DFT results

When an N,N'-dimethylacetamidinate adlayer on the (111) surface of copper (1.41 nm² cell, Me-amd: N,N'-dimethylacetamidinate) is calculated with r2SCAN+rVV10//rev-vdW-DF2 (remark: not checked against measurements), the mean formation energy per adsorbate (0.7 per nm², against CH4(g), NH3(g) and H2(g)) is 4.02 eV, the mean formation energy per adsorbate (1.4 per nm², against CH4(g), NH3(g) and H2(g)) is 4.03 eV, the mean formation energy per adsorbate (2.1 per nm², against CH4(g), NH3(g) and H2(g)) is 4.04 eV, the mean formation energy per adsorbate (2.8 per nm², against CH4(g), NH3(g) and H2(g)) is 4.06 eV, the mean formation energy per adsorbate (3.5 per nm², against CH4(g), NH3(g) and H2(g)) is 4.19 eV and the mean formation energy per adsorbate (4.3 per nm², against CH4(g), NH3(g) and H2(g)) is 4.58 eV.
When Ti-substituted TaSi2(10-12) (Si-terminated, one Si → Ti, site depth 4.2 Å) is calculated with rev-vdW-DF2, the height of Ti above the clean surface's top atoms is -4.04 Å, the displacement of Ti from the lattice site is 0.19 Å, the distance from Ti to the nearest Si is 2.63 Å, the distance from Ti to the nearest Ta is 2.70 Å, the Bader charge of Ti is 1.02 e and the largest displacement of a host atom is 0.22 Å.
When CH3C(C)C(CH3)O(ads) on Ru(0001) is calculated with rev-vdW-DF2 (remark: this method missed its lab check), the formation energy (against CH4(g), H2O(g) and H2(g)) is 3.44 eV.
We ran RPBE + a wind-force scattering model on the jump of one host Ti atom into a neighboring Ti vacancy in TiSi2 in Fddd (3.19 Å jump with fractional vector 0.25, 0.25, -0.25, with a the shortest axis and c the longest) (remark: the same calculation in r2SCAN missed its lab check; its sign is often wrong in transition metals) and found that its electron-wind coefficient K, the wind's effective charge times the resistivity (negative if pushed along the electron flow) (current along the jump) is -400 μΩ cm.
We ran rev-vdW-DF2 on HfCp2Cl2 adsorbed on bare β-Mo2N(001) (coverage 0.69 per nm², reacted: split into HfC10H10Cl (on Mo) and Cl (on Mo), 1 Hf-Cl bond opened) (remark: the same calculation in r2SCAN+rVV10 missed its lab check; the surface is metastable, as it has a lower form; other products may be lower) and found that its reactive adsorption energy from the gas (negative if exothermic) is -2.47 eV.
We ran r2SCAN+rVV10 on the band of the bend of SiH bonded to three Si (4 modes per cell) at the reacting site after the step O-H* + MoO2Cl2 → O-MoO2Cl* + HCl on Si(100)-(2×1), with one OH and one H on each dimer, and every OH on the same side of the row (1.2 nm² cell) (remark: not checked against measurements; this method's intensities are noisy on Si and Ge, and weak ones by twofold or more; the product may have lower forms) and found that its infrared intensity (per cell, field normal to the surface) is 0.4 km/mol.
When a surface O atom (bonded to H and 2 Al, and to Al of the adsorbate; donating 2 H bonds to O; 0.2 Å above the adsorbate-free surface's top heavy atom) beside intact adsorbed AlMe3 on hydroxylated α-Al2O3 (0001) facet with bridge-bonded OH at a surface concentration of 15.3/nm² (θ = 0.73 nm⁻²) is calculated with r2SCAN ΔSCF on r2SCAN+rVV10 geometries (remark: its lab check passed, but had no case like this), the core-level O 1s binding energy (from the vacuum level of the adsorbate-free surface, calibrated to one measured line) is 536.41 eV, the core-level O 1s binding-energy shift (relative to the substrate's own line) is 2.17 eV, the initial-state part of the O 1s shift (relative to the substrate's own line) is 1.71 eV and the final-state (screening) part of the O 1s shift (relative to the substrate's own line) is 0.46 eV.
When a Ga atom (neighbours O at 1.89, 1.94, 1.95 and 2.05 Å; H at 1.62 Å; nearest metal Ga at 2.73 Å; 1.62 Å from the defect) at interstitial H (charge -1; as H on metal; nearest metals Ga at 1.6 Å, Ga at 2.0 Å, Ga at 2.7 Å, Ga at 2.8 Å and Ga at 3.2 Å) in amorphous Ga2O3 is calculated with LAK on r2SCAN geometries (remark: such values missed their lab check; a learned potential made the glass; usually not the lowest form at this charge), the quadrupole coupling C_Q of ⁷¹Ga is -23.9 MHz and the field-gradient asymmetry η is 0.14.
We ran HSE06 on interstitial C in β-silicon nitride in P63/m, no. 176 (charge +3, spin 1/2, about Cs symmetry, nucleus: Si with 4 N at 1.70 to 1.87 Å, 2.35 Å from the atom with the most spin, mean of 2 alike) and found that its net spin on the atom (in its Voronoi cell) is 0.027 electrons, its net s spin on the atom (in its PAW sphere) is 0.003 electrons, its net p spin on the atom (in its PAW sphere) is 0.001 electrons and its net d spin on the atom (in its PAW sphere) is 0.010 electrons.
When atomic molybdenum adsorbed as a layer on Si-terminated tetragonal MoSi2(112) (A = 1.24 nm²) is calculated with rev-vdW-DF2 (remark: the surface itself rearranges; at best metastable in rev-vdW-DF2; lies above a mixture of thinner and denser layers in rev-vdW-DF2), the work function (9.7 per nm²) is 4.31 eV and the mean Bader charge per adsorbate (9.7 per nm²) is 0.07 e.
We ran DD-PBE0 on HSE06 geometries on interstitial O in ordered Hf0.5Zr0.5O2 in Pc, no. 7 (polar orthorhombic phase, Hf and Zr in alternate (001) planes, charge +1, spin 1/2, about C1 symmetry, nucleus: O with 2 Zr at 2.04 to 2.21 Å and 1 Hf at 2.14 Å, 2.45 Å from the atom with the most spin) (remark: this charge is never the stable one) and found that its isotropic ¹⁷O hyperfine coupling a is -4.18 MHz, its axial ¹⁷O hyperfine coupling b (A∥ = a + 2b) is -7.06 MHz, its quadrupole coupling eQVzz/h of ¹⁷O is 1.32 MHz and its net spin on the atom (in its Voronoi cell) is 0.040 electrons.
When a single adatom of Cu on the Mo(110) substrate capped with one pseudomorphic Ta layer is calculated with r2SCAN+rVV10 (remark: not checked against measurements; the added element's arrangement is assumed), the hopping diffusion barrier in the easiest direction is 0.287 eV.
When a Ga atom (neighbours O at 1.81, 1.83 and 1.89 Å; nearest metal In at 2.97 Å; 1.86 Å from the defect) with the most spin in its sphere at an O vacancy (charge +1; the missing O was bonded to 3 In and 1 Ga; nearest metals Ga at 1.9 Å, In at 2.1 Å, In at 2.4 Å, In at 2.5 Å and In at 3.7 Å) in amorphous indium gallium oxide with an atomic In:Ga ratio of 3:1 is calculated with r2SCAN (remark: not checked against measurements; a learned potential made the glass; this method's Ga and In couplings were 30 to 70% too small in two measured radicals; the isotropic part lacks core polarization; this form is never the stable one in HSE06), the isotropic ⁶⁹Ga hyperfine coupling is 991 MHz, the principal ⁶⁹Ga hyperfine value (smallest in size) is 938 MHz, the principal ⁶⁹Ga hyperfine value (middle in size) is 942 MHz and the principal ⁶⁹Ga hyperfine value (largest in size) is 1094 MHz.
When a Ga atom (bonded to 5 O; 2.34 Å from the defect) at interstitial H (charge +1; as a hydroxyl; nearest metals Ga at 2.3 Å, In at 2.6 Å, Ga at 2.6 Å, Zn at 2.7 Å and Ga at 2.9 Å) in amorphous form of InGaZnO4 is calculated with HSE06 on r2SCAN geometries (remark: such values missed their lab check; a learned potential made the glass), the quadrupole coupling C_Q of ⁷¹Ga is -12.2 MHz.
When the surface reaction BH2Cl_ads → BH2_ads + Cl_ads on single-crystal W(110) is calculated with optB88-vdW//rev-vdW-DF2 (remark: the same calculation in rev-vdW-DF2 missed its lab check), the activation barrier from the adsorbed reactant is 0.17 eV and the energy of the transition state relative to the gas-phase reactant is -2.53 eV.
When the gas-phase dissociation WOCl4(PMe3) → WOCl4 + PMe3 is calculated with ωB97M-V//ωB97X-D3(BJ) (remark: not checked against measurements), the bond dissociation energy at 0 K is 1.06 eV.
When gaseous GaCp (name: (cyclopentadienyl)gallium) is calculated with ωB97M-V//ωB97X-D3(BJ) (remark: not checked against measurements), the vertical ionization energy is 8.79 eV and the adiabatic ionization energy is 8.15 eV.
We ran r2SCAN+rVV10 on fluorine-modified α-MoO3(010) (3.1 O/nm² of the bare surface replaced, each by 2 F) (cell area 1.29 nm²) (remark: a rebuilt layer, which a real surface needn't reach; the slab may be too thin) and found that its number of broken back bonds in the cell is 1.
When I-adsorbed Ir(111) (θ = 11.8 I/nm², initially adsorbate-free surface) (cell area 0.76 nm²) is calculated with r2SCAN+rVV10 (remark: a rebuilt layer, which a real surface needn't reach), the mean Bader charge before the modification (surface Ir bonded to 1 I of the added atoms) is -0.07 e, the mean Bader charge after the modification (surface Ir bonded to 1 I of the added atoms) is -0.02 e, the mean length of the intact back bonds to Ir before the modification (surface Ir bonded to 1 I of the added atoms) is 2.698 Å and the mean length of the intact back bonds to Ir after the modification (surface Ir bonded to 1 I of the added atoms) is 2.695 Å.
We ran ωB97M-V/SMD//B3LYP-D4 on NH3-assisted hydrolysis of the Si-Br bond of Si(SiH3)3-Br (cluster model of halogen-etched Si) in water (3 additional explicit water molecules, 1 M etchant, direct pathway without adduct formation) (remark: this method missed its lab check; no saddle was found, so a constrained structure stands in for it) and found that its electronic energy of the transition state relative to the separated reactants (Si-O forms, Si-Br breaks and H transfer) is -28.4 kJ/mol.
We ran harmonic transition-state theory on rev-vdW-DF2 on the reaction CH3C(CH2)NCCH2* → CH3C(CH)NCCH2* + H* on Si-terminated CoSi2(111) (remark: this method missed its lab check on barriers) and found that its log10 of the forward rate constant in s⁻¹ (200 °C) is 9.4, its log10 of the forward rate constant in s⁻¹ (300 °C) is 9.9, its log10 of the forward rate constant in s⁻¹ (400 °C) is 10.3, its log10 of the backward rate constant in s⁻¹ (300 °C, per site at unit coverages) is 8.0 and its log10 of the reaction probability per collision from the gas (300 °C) is 0.0.
When the gas-phase dissociation Si(iPr)F3⁺ → Si(iPr)F2 + F⁺ is calculated with ωB97M-V//ωB97X-D3(BJ) (remark: not checked against measurements), the dissociation energy at 0 K is 14.22 eV.
When an O atom (bonded to 1 In and 2 Ga at 1.87 to 2.09 Å) in amorphous indium gallium zinc oxide with an atomic ratio of In:Ga:Zn = 1:2:1 (quenched structure 3, no defects) is calculated with r2SCAN (remark: such values missed their lab check; a learned potential made the glass), the quadrupole coupling C_Q of ¹⁷O is 4.97 MHz and the field-gradient asymmetry η is 0.38.
When the gas-phase dissociation [(AlMe2(OiPr))2]⁺ → AlMe2(OiPr)⁺ + AlMe2(OiPr) is calculated with ωB97M-V//ωB97X-D3(BJ) (remark: not checked against measurements), the dissociation energy at 0 K is 3.44 eV.
We ran r2SCAN+rVV10 with PBEsol's Born charges and ε∞ on rutile TiO2 with 1 Hf for Ti in 8 formula units ((101) film clamped to the lattice of SnO2, space group P1, the ideal rutile cell's axes, single domain at 0 K and fixed strain) (remark: this method missed its lab check; for one orientation of the dopants; the cell is polar, so this may be a frozen ferroelectric's response; undoped rutile TiO2 comes out much too soft) and found that its permittivity between fields of ±1 MV/cm (normal to the film) is 138, its polarization induced by 1 MV/cm (normal to the film, in the stiffer sense) is 11.75 μC/cm² and its energy density stored at 1 MV/cm (normal to the film, in the stiffer sense) is 5.72 J/cm³.
We ran RPBE on atomic Cl adsorbed on bare TiC(100) (coverage 0.82 per nm²) and found that its shortest bond from adsorbate Cl to surface Ti is 2.36 Å.
We ran B2GP-PLYP-D3(BJ)//ωB97X-D3(BJ) on gaseous SnI2 (name: tin diiodide) (remark: not checked against measurements; probably a little low, as the bonds to iodine come out too short) and found that its vertical electron affinity is 1.56 eV and its anion vertical detachment energy is 1.84 eV.
When gaseous GaH2(OEt) (name: ethoxodihydridogallium) is calculated with binary-encounter-Bethe (BEB) theory on Hartree-Fock orbitals with an ωB97M-V threshold (remark: not checked against measurements), the total electron-impact ionization cross section at 100 eV is 10.7 Å², the total electron-impact ionization cross section at 200 eV is 8.75 Å², the total electron-impact ionization cross section at 500 eV is 5.38 Å² and the total electron-impact ionization cross section at 1000 eV is 3.36 Å².
We ran rev-vdW-DF2 on the reaction OOH* → O2* + H* on Rh(111) (remark: this method missed its lab check; a bond is so stretched that an adsorbate may be little more than its pieces; the barrier may be far too high, as the path may not begin at the reactant's lowest pose; only an estimate, as no saddle converged) and found that its activation barrier from the adsorbed reactant is 0.38 eV.
We ran r2SCAN on Fe migration by the interstitial mechanism in bixbyite In2O3 in Ia-3 (path: the lowest for long-range travel, charge +2) (remark: a rival form or path lies close; the supercell may bias an open shell's anisotropy; not checked against measurements) and found that its lowest principal value of the saddle's elastic dipole less the ground state's orientation average (positive if it expands the crystal) is 1.6 eV, its middle principal value of the saddle's elastic dipole less the ground state's orientation average (positive if it expands the crystal) is 4.0 eV and its highest principal value of the saddle's elastic dipole less the ground state's orientation average (positive if it expands the crystal) is 6.7 eV.
When an O atom (bonded to 1 In, 1 Ga and 1 Zn; 2.92 Å from the defect) at an O vacancy holding one H (charge -1; as H on metal; the missing O was bonded to 2 In and 2 Zn; nearest metals Zn at 1.5 Å, Zn at 2.1 Å, In at 2.5 Å, In at 2.5 Å and In at 2.9 Å) in amorphous indium gallium zinc oxide with an atomic ratio of In:Ga:Zn = 2:1:1 is calculated with r2SCAN (remark: not checked against measurements; a learned potential made the glass; it may ionize in a larger cell; metals trap two of the electrons, and in HSE06 such forms are almost never as stable as charge +1; includes a lasting rearrangement of the glass; without the cell's charged background, about 0.2 eV higher per unit of positive charge; with the core hole its sign may differ), the initial-state O 1s binding-energy shift (relative to its element's mean in the defect-free film) is 0.09 eV and the initial-state O 1s binding-energy shift (relative to the same atom without the defect) is 0.02 eV.
When wz-AlN with a cation-site Sc concentration of 41.7% (film orientation (0001), 0% biaxial strain, Al28Sc20N48 simulation cell, one quasi-random structure) is calculated with r2SCAN+rVV10, the density is 3.414 g/cm³, the effective polar phonon frequency (perpendicular to c) is 603 cm-1 and the effective polar phonon frequency (along c) is 467 cm-1.